Relaxed structures from a DFT study of the etch step (*O)3Si(OH) + HF(g) + NH3(g) → (*O)2SiF(OH) + *OH + NH3(g) (HF breaking the Si-O back bond, with NH3 as the proton's relay) on amorphous SiO2 with 4.1 OH per nm²

They can include metastable forms and reference structures, such as a clean host or a free molecule. Learned potentials proposed many of the starting structures, and made any amorphous part.

A slab (FH16NO60Si29), relaxed in r2SCAN+rVV10 with the first 34 atoms held:
107
Lattice="12.0481 0 0 -0.1842 12.0409 0 0 0 27.5" pbc="T T F"
H 6.495 8.504 6
H 1.397 2.37 6.221
H 5.891 4.253 6.189
H 11.44 11.547 6.235
O 0.269 11.591 6.618
O 0.771 2.226 6.933
O 8.161 3.645 7.092
H 10.633 4.226 7.212
Si 6.606 3.958 7.436
Si 6.571 8.685 7.449
Si 0.771 0.764 7.654
O 7.192 10.182 7.743
H 2.94 4.14 7.884
Si 9.444 3.98 8.027
O 5.941 2.668 8.148
O 7.549 7.546 8.092
O 5.076 8.57 8.086
O 2.237 0.405 8.21
O 6.488 5.182 8.481
O 9.145 0.083 8.704
O 11.695 0.874 8.784
O 9.067 5.368 8.81
O 3.884 10.753 8.875
O 9.703 2.679 8.951
Si 7.654 6.183 8.968
Si 7.948 10.878 9
Si 3.326 0.06 9.347
Si 10.2 1.178 9.301
Si 4.285 9.267 9.312
O 8.806 9.659 9.647
O 2.968 8.441 9.835
O 6.863 11.426 10.101
O 5.329 9.28 10.562
O 2.308 11.819 10.685
Si 3.007 4.296 9.332
O 3.006 5.892 9.467
O 4.473 1.165 9.664
Si 5.364 2.519 9.669
O 4.377 3.746 9.987
O 1.8 3.596 10.163
O 7.31 6.421 10.532
Si 2.851 7.023 10.579
O 6.529 2.651 10.809
O 10.351 1.087 10.901
Si 9.199 9.469 11.214
O 1.415 6.787 11.297
O 10.696 9.969 11.48
O 11.73 3.258 11.576
O 4.136 7.035 11.582
Si 1.297 3.308 11.679
O 8.993 7.956 11.709
Si 7.113 11.493 11.706
O 9.057 3.174 11.804
Si 10.457 2.336 11.935
Si 4.963 8.407 11.914
O 7.962 0.874 12.001
Si 7.611 2.443 12.002
Si 7.648 7.081 11.961
Si 2.012 0.282 12.138
O 8.195 10.372 12.105
O 1.956 1.915 12.227
O 0.336 11.777 12.34
O 6.409 8.006 12.492
O 1.685 4.565 12.66
O 5.882 11.345 12.749
Si 1.179 6.117 12.761
Si 11.468 10.537 12.777
O 3.978 9.27 12.856
O 7.919 6.035 13.155
O 11.712 6.163 13.349
O 0.309 9.288 13.289
O 2.754 11.625 13.273
O 10.737 1.767 13.415
O 7.129 2.744 13.524
O 1.984 7.144 13.746
O 10.441 11.155 13.883
Si 3.368 10.283 13.962
Si 1.194 8.445 14.359
Si 5.945 11.301 14.403
Si 10.313 0.611 14.469
H 8 10.438 14.609
O 8.722 0.804 14.698
Si 8.238 6.453 14.71
O 9.677 7.235 14.691
Si 7.441 1.804 14.835
Si 11.169 6.649 14.826
O 2.293 9.493 14.892
O 7.099 10.267 14.903
O 4.556 10.711 14.948
O 6.217 0.761 14.983
H 7.01 8.308 15.152
O 7.097 7.368 15.369
O 0.135 7.794 15.404
O 8.522 5.145 15.609
H 7.977 4.333 15.735
O 11.088 0.799 15.869
H 10.209 5.082 15.948
O 11.146 5.384 15.857
O 7.606 2.776 16.107
H 10.5 1.231 16.546
H 0.38 2.476 16.701
H 8.382 2.572 16.719
H 11.963 4.091 16.753
N -0.038 3.202 17.28
F 9.704 2.291 17.423
H 10.97 2.872 17.463
H 0.49 3.315 18.137

A slab (FH16NO60Si29), relaxed in r2SCAN+rVV10 with the first 34 atoms held:
107
Lattice="12.0481 0 0 -0.1842 12.0409 0 0 0 27.5" pbc="T T F"
H 6.495 8.504 6
H 1.397 2.37 6.221
H 5.891 4.253 6.189
H 11.44 11.547 6.235
O 0.269 11.591 6.618
O 0.771 2.226 6.933
O 8.161 3.645 7.092
H 10.633 4.226 7.212
Si 6.606 3.958 7.436
Si 6.571 8.685 7.449
Si 0.771 0.764 7.654
O 7.192 10.182 7.743
H 2.94 4.14 7.884
Si 9.444 3.98 8.027
O 5.941 2.668 8.148
O 7.549 7.546 8.092
O 5.076 8.57 8.086
O 2.237 0.405 8.21
O 6.488 5.182 8.481
O 9.145 0.083 8.704
O 11.695 0.874 8.784
O 9.067 5.368 8.81
O 3.884 10.753 8.875
O 9.703 2.679 8.951
Si 7.654 6.183 8.968
Si 7.948 10.878 9
Si 3.326 0.06 9.347
Si 10.2 1.178 9.301
Si 4.285 9.267 9.312
O 8.806 9.659 9.647
O 2.968 8.441 9.835
O 6.863 11.426 10.101
O 5.329 9.28 10.562
O 2.308 11.819 10.685
Si 3.006 4.297 9.33
O 3.008 5.893 9.458
O 4.472 1.165 9.662
Si 5.36 2.52 9.666
O 4.374 3.747 9.986
O 1.796 3.597 10.156
O 7.329 6.416 10.54
Si 2.85 7.02 10.572
O 6.527 2.652 10.8
O 10.344 1.087 10.902
Si 9.195 9.478 11.218
O 1.408 6.786 11.278
O 10.684 9.994 11.498
O 11.73 3.256 11.566
O 4.133 7.029 11.577
Si 1.297 3.306 11.672
O 8.997 7.966 11.724
Si 7.105 11.496 11.705
O 9.05 3.182 11.779
Si 10.45 2.344 11.926
Si 4.959 8.402 11.911
O 7.949 0.878 12.013
Si 7.609 2.45 11.991
Si 7.655 7.084 11.97
Si 2.012 0.285 12.139
O 8.184 10.376 12.105
O 1.964 1.918 12.218
O 0.331 11.797 12.345
O 6.406 7.999 12.487
O 1.681 4.569 12.648
Si 1.169 6.117 12.741
O 5.863 11.339 12.731
Si 11.454 10.568 12.797
O 3.972 9.259 12.853
O 7.932 6.057 13.185
O 11.689 6.153 13.313
O 0.286 9.313 13.311
O 2.752 11.616 13.269
O 10.706 1.808 13.421
O 7.13 2.77 13.51
O 1.954 7.152 13.728
O 10.433 11.199 13.902
Si 3.362 10.274 13.959
Si 1.177 8.451 14.36
Si 5.929 11.313 14.383
Si 10.313 0.658 14.497
O 8.713 0.835 14.718
Si 8.209 6.491 14.744
H 8.019 10.568 14.659
Si 7.417 1.817 14.816
Si 11.221 6.588 14.828
O 9.712 7.126 14.8
O 6.187 0.78 14.938
O 2.292 9.482 14.891
O 7.117 10.322 14.894
O 4.559 10.696 14.94
H 7.099 8.467 15.083
O 7.144 7.531 15.337
O 0.122 7.791 15.403
H 11.205 4.452 15.537
H 7.784 4.362 15.698
O 8.269 5.218 15.729
O 11.434 5.332 15.85
O 11.115 0.843 15.869
O 7.541 2.776 16.103
H 10.694 1.451 16.518
H 8.376 2.618 16.652
F 9.723 2.542 17.314
H 9.06 5.257 17.372
H 9.778 3.796 17.836
H 10.632 5.304 17.865
N 9.727 4.887 18.069
H 9.43 5.08 19.017

A slab (FH16NO60Si29), relaxed in r2SCAN+rVV10 with the first 34 atoms held:
107
Lattice="12.0481 0 0 -0.1842 12.0409 0 0 0 27.5" pbc="T T F"
H 6.495 8.504 6
H 1.397 2.37 6.221
H 5.891 4.253 6.189
H 11.44 11.547 6.235
O 0.269 11.591 6.618
O 0.771 2.226 6.933
O 8.161 3.645 7.092
H 10.633 4.226 7.212
Si 6.606 3.958 7.436
Si 6.571 8.685 7.449
Si 0.771 0.764 7.654
O 7.192 10.182 7.743
H 2.94 4.14 7.884
Si 9.444 3.98 8.027
O 5.941 2.668 8.148
O 7.549 7.546 8.092
O 5.076 8.57 8.086
O 2.237 0.405 8.21
O 6.488 5.182 8.481
O 9.145 0.083 8.704
O 11.695 0.874 8.784
O 9.067 5.368 8.81
O 3.884 10.753 8.875
O 9.703 2.679 8.951
Si 7.654 6.183 8.968
Si 7.948 10.878 9
Si 3.326 0.06 9.347
Si 10.2 1.178 9.301
Si 4.285 9.267 9.312
O 8.806 9.659 9.647
O 2.968 8.441 9.835
O 6.863 11.426 10.101
O 5.329 9.28 10.562
O 2.308 11.819 10.685
Si 3.007 4.296 9.332
O 3.005 5.892 9.467
O 4.473 1.165 9.664
Si 5.364 2.519 9.669
O 4.377 3.747 9.987
O 1.8 3.595 10.163
O 7.31 6.421 10.532
Si 2.851 7.023 10.579
O 6.529 2.65 10.809
O 10.351 1.087 10.901
Si 9.199 9.468 11.213
O 1.415 6.788 11.298
O 10.696 9.968 11.48
O 11.73 3.258 11.575
O 4.135 7.035 11.583
Si 1.297 3.308 11.679
O 8.993 7.956 11.708
Si 7.113 11.492 11.706
O 9.057 3.173 11.803
Si 10.458 2.335 11.935
Si 4.963 8.407 11.914
O 7.962 0.873 12.003
Si 7.612 2.442 12.002
Si 7.648 7.081 11.961
Si 2.011 0.282 12.138
O 8.195 10.372 12.104
O 1.956 1.915 12.227
O 0.336 11.778 12.34
O 6.409 8.006 12.492
O 1.685 4.566 12.66
O 5.882 11.343 12.749
Si 1.179 6.117 12.762
Si 11.469 10.537 12.777
O 3.978 9.27 12.857
O 7.919 6.035 13.154
O 11.711 6.163 13.35
O 0.31 9.289 13.289
O 2.754 11.625 13.274
O 10.736 1.767 13.415
O 7.131 2.745 13.525
O 1.983 7.144 13.746
O 10.44 11.155 13.882
Si 3.368 10.283 13.962
Si 1.194 8.445 14.359
Si 5.945 11.3 14.402
Si 10.316 0.611 14.47
H 8.002 10.441 14.614
O 8.725 0.806 14.704
Si 8.238 6.454 14.71
O 9.677 7.236 14.691
Si 7.442 1.804 14.835
Si 11.169 6.649 14.827
O 2.293 9.494 14.892
O 7.1 10.268 14.905
O 4.557 10.711 14.948
O 6.218 0.76 14.982
H 7.011 8.31 15.15
O 7.097 7.37 15.367
O 0.135 7.795 15.404
O 8.52 5.146 15.61
H 7.974 4.335 15.734
O 11.094 0.794 15.868
O 11.146 5.386 15.86
H 10.209 5.083 15.951
O 7.603 2.776 16.109
H 10.51 1.229 16.546
H 8.376 2.573 16.719
H 0.411 2.494 16.756
H 11.959 4.098 16.776
N -0.043 3.216 17.313
F 9.712 2.29 17.425
H 10.959 2.869 17.47
H 0.455 3.351 18.185
